r²SCAN predicts that Tl2Ca2O5 (space group C2/m, No. 12) has a total magnetic moment per atom of 0.00 μB per atom.

HSE predicts that PdPtS2 (space group I4_122, No. 98) has a total magnetic moment per atom of 0.00 μB per atom.

r²SCAN gives MgMoAl2B8 (space group P6/mmm, No. 191) a total magnetic moment per atom of 0.00 μB per atom.

r²SCAN predicts that Na4Sr(CN2)3 (space group Im-3m) has a total magnetic moment per atom of 0.00 μB per atom.

r²SCAN predicts that Ca3GaN (space group Pm-3m, No. 221) has a total magnetic moment per atom of 0.00 μB per atom.

r²SCAN predicts that HfZrOsPdSb2 (space group Pmm2, No. 25) has a total magnetic moment per atom of 0.00 μB per atom.

r²SCAN predicts that CaB3C3 (space group R32, No. 155) has a total magnetic moment per atom of 0.00 μB per atom.

r2SCAN+rVV10 gives ordered BeTe0.8S0.2 (space group Cc, No. 9) a total magnetic moment per atom of 0.00 μB per atom.

r²SCAN predicts that Dy2Ni3P3O (space group P4/nmm, No. 129) (remark: 4f moments left out) has a total magnetic moment per atom of 0.00 μB per atom.

r²SCAN predicts that Mg2CuGa4 (space group P4/mmm) has a total magnetic moment per atom of 0.00 μB per atom.

r²SCAN gives KInAs4 (space group Pnma, No. 62) a total magnetic moment per atom of 0.00 μB per atom.

SCAN gives delafossite AgRhO2 a total magnetic moment per atom of 0.00 μB per atom.

r²SCAN predicts that Y2HfN3 (space group Immm, No. 71) has a total magnetic moment per atom of 0.00 μB per atom.

r²SCAN gives SrCo2Ga3Al6 (space group P6/mmm, No. 191) a total magnetic moment per atom of 0.00 μB per atom.

r²SCAN predicts that lead antimonate (space group I4_1md, No. 109) has a total magnetic moment per atom of 0.00 μB per atom.

r²SCAN predicts that Tl2Ti2O7 (space group Pnma, No. 62) has a total magnetic moment per atom of 0.00 μB per atom.

r²SCAN gives DyFeB4 (space group P2/m, No. 10) (remark: 4f moments left out; the magnetic order is undecided) a total magnetic moment per atom of 0.08 μB per atom.

r²SCAN predicts that NaLa3In2Se8 (space group Cmc2_1, No. 36) has a total magnetic moment per atom of 0.00 μB per atom.

r²SCAN gives KInBi3P (space group Pnma, No. 62) a total magnetic moment per atom of 0.00 μB per atom.

r2SCAN+rVV10 predicts that ordered Mg0.25Cd0.25Zn0.5Se (space group I-42m, No. 121) has a total magnetic moment per atom of 0.00 μB per atom.

r²SCAN predicts that Zn2GaAsS2 (space group Cmc21) has a total magnetic moment per atom of 0.00 μB per atom.

r²SCAN gives LaSeS (space group Pnma, No. 62) a total magnetic moment per atom of 0.00 μB per atom.

r²SCAN gives KZnCrO4F (space group Pna2_1, No. 33) a total magnetic moment per atom of 0.00 μB per atom.

r²SCAN predicts that Sr4RuO6 (space group R-3c, No. 167) has a total magnetic moment per atom of 0.00 μB per atom.